First-principles data

TiN(111) slab capped by a complete O plane in place of the next N plane, with one O–H bond per three capping O atoms, C atom (bonded to H and 2 C) of intact adsorbed hexafluoroacetylacetone (enol), adsorbed at an areal density of 1.08/nm²
functional: PBEsol ΔSCF on r²SCAN+rVV10 geometries
remark: not checked against measurements; an idealized termination; a bond of the surface opens
core-level C 1s binding-energy shift (relative to C bonded to H and 2 C in gaseous Hhfac, after adding the adsorbate-free surface's work function): -3.49 eV

bare α-Al2O3(0001), C atom (bonded to 3 H and C; one of 2 alike) of intact adsorbed iPrOH, coverage 0.73 per nm²
functional: PBEsol ΔSCF on r²SCAN+rVV10 geometries
remark: not checked against measurements
core-level C 1s binding-energy shift (relative to C bonded to 3 H and C in gaseous iPrOH): -0.36 eV

OH-terminated amorphous InGaZnO₄ (6.9 OH nm⁻²), C atom (in C8H25N4Sn; bonded to 3 H and N; one of 8 alike) of reacted Sn(NMe2)4 (turned into C8H25N4Sn (with H from the slab, on Ga and O)), adsorbed at an areal density of 0.86/nm²
functional: HSE06 ΔSCF on r²SCAN+rVV10 geometries
remark: not checked against measurements; one small patch, and a learned potential made the glass; the surface is metastable, as it has a lower form; other products may be lower
C 1s CLS w.r.t. C coordinated to 3 H and 1 N in a free Sn(NMe2)4 molecule: -0.14 eV

RuAl(110) (clean surface), C atom (bonded to 3 H and C) of intact adsorbed EtSH, adsorbed at an areal density of 1.00/nm²
functional: r²SCAN ΔSCF on r²SCAN+rVV10 geometries
remark: not checked against measurements; at best metastable, as a reacted form is lower; the hole is probably overscreened in this small cell
core-level C 1s binding-energy shift (relative to C bonded to 3 H and C in gaseous EtSH, after adding the adsorbate-free surface's work function): -0.78 eV
final-state (screening) part of the C 1s shift (relative to C bonded to 3 H and C in gaseous EtSH, after adding the adsorbate-free surface's work function): -1.86 eV

dried a-SiO₂ with strained, exposed Si atoms and 1.4 free OH groups per nm², C atom (bonded to 2 H and 2 C; one of 2 alike) of intact adsorbed trimethyl(pyrrolidino)silane, adsorbed at an areal density of 0.69/nm²
functional: HSE06 ΔSCF on r²SCAN+rVV10 geometries
remark: not checked against measurements; one small patch, and a learned potential made the glass; the surface is metastable, as it has a lower form
core-level C 1s binding-energy shift (relative to C bonded to 2 H and 2 C in gaseous SiMe3(NC4H8)): 0.34 eV

bare Ru(0001) slab, C atom (bonded to N and 3 C) of intact adsorbed tBuNH2, adsorbed at an areal density of 0.99/nm²
functional: r²SCAN ΔSCF on r²SCAN+rVV10 geometries
remark: not checked against measurements
core-level C 1s binding-energy shift (relative to C bonded to N and 3 C in gaseous tBuNH2, after adding the adsorbate-free surface's work function): -0.03 eV
initial-state part of the C 1s shift (relative to C bonded to N and 3 C in gaseous tBuNH2, after adding the adsorbate-free surface's work function): 2.03 eV
final-state (screening) part of the C 1s shift (relative to C bonded to N and 3 C in gaseous tBuNH2, after adding the adsorbate-free surface's work function): -2.06 eV

bare Ir(111) slab, C atom (bonded to 3 H and C; C-C 1.53 Å) of intact adsorbed Ru(EtCp)2, adsorbed at an areal density of 0.98/nm²
functional: RPBE ΔSCF on r²SCAN+rVV10 geometries
remark: not checked against measurements; partly dissociated, with a bond stretched by over 18%; at best metastable, as a reacted form is lower; the hole is probably overscreened in this small cell; a charge-transfer final state, so the main line may lie higher
core-level C 1s binding-energy shift (relative to C bonded to 3 H and C in gaseous Ru(EtCp)2, after adding the adsorbate-free surface's work function): 0.90 eV

hydroxylated monoclinic HfO₂(1̄11) surface (2.3 terminal OH/nm², 2.3 bridging OH/nm²), C atom (in C2F3O2; bonded to 3 F and C) of the adsorbed product of the step OH* + CF3COOH → O2CCF3* + H2O, adsorbed at an areal density of 0.76/nm²
functional: HSE06 ΔSCF on r²SCAN+rVV10 geometries
remark: not checked against measurements; the product may have lower forms
C 1s binding energy shift relative to C bonded to 3 F and C in gas-phase CF₃COOH: -1.47 eV